RbLiTe (space group P4/nmm)
functional: HSE06+D3
total magnetic moment per atom: 0.00 μB/atom